compound; symmetry; system; theory; remark; result
(10-10)-oriented carborundum surface; P63/mmc, hexagonal; 5.0 Å film; LDA; -; DOS within ~0.2 eV of E_F 0.173 states/eV per atom
Ba2LaNbO6; C2/m, monoclinic; neutral Nb_La, 40-atom cell; r2SCAN+D3(BJ)-ATM; doubtful: the moment doesn't fit the electron count, so bands are partly filled on this k-mesh; "theoretical largest eigenvalue gap in the neighborhood of the Fermi level 2.603 eV; theoretical E_LUMO − E_HOMO 0.000 eV"
(110)-oriented lithium hydride surface; Fm-3m, cubic; 14.1 Å film; LAK; -; ionization potential 4.71 eV
Ta4W2CN5; Pm, monoclinic; -; PBEsol; -; DOS within ~0.4 eV of E_F 0.322 states/eV per atom